Calculated properties

According to ωB97M-V//r2SCAN+rVV10, the etch step (*O)3Si(OH) + HF(g) → (*O)3SiF + H2O(g) (HF replacing OH) on amorphous SiO2 with 4.1 OH per nm² (at a site where one Si atom starts bonded to O at 1.60, O at 1.63, O at 1.64, O at 1.64 Å, 1.45 nm² cell) (remark: r2SCAN+rVV10 missed its lab check on barriers; one patch of a glass that a learned potential made; one site of one small amorphous model; the surface is metastable, as it has a lower form) has an activation energy Ea, referenced to the adsorbed state of 1.38 eV.
According to r2SCAN+rVV10, the etch step (*Ge)SiF3 + F(g) → *Ge• + SiF4(g) (F• breaking the last Si-Ge back bond, from the Si side) on (111) surface of germanium with one H atop every top-layer Ge atom (simulation cell with a 1.25 nm² cross-section parallel to the surface) (remark: this method missed its lab check on barriers; no saddle was found; semilocal DFT tends to lower or remove radicals' barriers) has a ΔE‡ relative to the initial state of 0.00 eV.